compound, case, theory, remark, result
supported Al_2 cluster on a single layer of WS2, "lowest form found, unreacted with the surface", HSE06+D3(BJ)//r²SCAN+rVV10, the same calculation in r2SCAN+rVV10 missed its lab check; the program warned about an electronic state, "binding energy per atom relative to isolated adatoms (positive = bound) 0.40 eV; ΔE for detaching one adatom to infinite separation on the surface 0.79 eV; per-atom atomisation energy of the adsorbed cluster into gas-phase atoms, leaving the clean slab 1.59 eV"
amorphous ternary oxide containing indium and gallium in a mole ratio of 1 to 1, "In atom (bonded to 6 O; to 5 O without the defect; 3.90 Å from the defect) at an O vacancy holding one H (charge -1; as H on metal; the missing O was bonded to 1 In and 2 Ga; nearest metals In at 1.5 Å, Ga at 1.7 Å, Ga at 2.7 Å, Ga at 3.5 Å and In at 3.7 Å)", HSE06 on r²SCAN geometries, "such values missed their lab check, which had only other elements; a learned potential made the glass; metals trap two of the electrons, and in HSE06 such forms are almost never as stable as charge +1", indium-115 quadrupolar coupling C_Q 254 MHz
gas-phase dissociative ionization e⁻ + TaCl4(acac) → TaCl4 + acac⁺ (rearranged) + 2 e⁻, acac: acetylacetonato, B2GP-PLYP-D3(BJ)//ωB97X-D3(BJ), not checked against measurements, thermodynamic threshold (T = 0 K) 12.95 eV
gaseous ScCl3(CO)⁻, "doublet, anion of: carbonyltrichloroscandium", ωB97X-D3(BJ), -, zero-point vibrational energy 0.271 eV; lowest harmonic vibrational wavenumber 35 1/cm; highest harmonic frequency 1967 1/cm
bare monoclinic HfO2(001) substrate, "ordered monolayer of the thiol C6H6S (R-SH → RS* + H*, R = phenyl, H* on a surface anion), 2.53 molecules per nm², 2 per cell", rev-vdW-DF2, includes a rearrangement of the surface, mean number of adsorbate–substrate bonds 1.5 per molecule; mean S_ads–Hf_surf bond length 2.70 Å
c-BN, "N_i defect, charge +1, spin 1, about D2d symmetry, nucleus: N with 4 B at 1.52 to 1.58 Å, 2.25 Å from the atom with the most spin, mean of 8 alike", PBEsol on HSE06 geometries, -, a_iso(¹⁴N) 4.02 MHz; axial part b of the ¹⁴N hyperfine interaction (A∥ = a_iso + 2b) 1.45 MHz; net spin within the atom's Voronoi cell 0.043 electrons
Ge substituting for S in free-standing monolayer 1T-HfS2, -, hybrid DFT (HSE06), "such sites, shapes and spins missed their lab check", "Bader (QTAIM) charge of the Ge atom, q = -2 -1.16 e"
the reaction Si2H6* → 2 SiH3* on Mo(110) precovered with 8.0 O per nm², 1.12 nm² cell, harmonic transition-state theory on optB88-vdW//rev-vdW-DF2, "the same calculation in rev-vdW-DF2 missed its lab check on clean surfaces' barriers; the layer rearranges into a higher form than its reference, and a lower one may exist; an adsorbed state may be short-lived", "log10 of the reverse rate coefficient in s⁻¹ per surface site at 300 °C, for unit coverages of the reacting species 5.9"